Calculated properties

| Formula | Space group | Method | Remark | Directionally averaged hole effective mass (harmonic mean) [mₑ] |
|---|---|---|---|---|
| KMnCO<sub>3</sub>F | P-6m2 | DFT-LDA | not the ground state; doubtful | 1.961 |